Computed values

a mean-field microkinetic model on r2SCAN+rVV10//rev-vdW-DF2 (worse than guessing on published processes) gives thermal ALD of Ru on Ru(10-11) using Ru(acac)2(CO)2 and NH3 (doses: 10 Pa for 2 s then 100 Pa for 10 s, with 5 s purges, acac: acetylacetonate) (remark: this model missed its lab check; the precursor already loosens a ligand as it lands; the model has no sink for the precursor's carbon, so any that stays limits growth; self-limited growth) a net Ru growth per cycle (400 °C) of 1.9 atoms/nm².